DFT results

low-density a-InGaZnO4 (ρ = 5.53 g/cm³), In atom (bonded to 5 O at 2.03 to 2.17 Å), defect-free, melt-quenched sample 4 by r²SCAN (remark: such values missed their lab check, which had only other elements; a learned potential made the glass; the sign means little, as η is near 1) -> C_Q(¹¹⁵In) 208 MHz, η_Q 0.99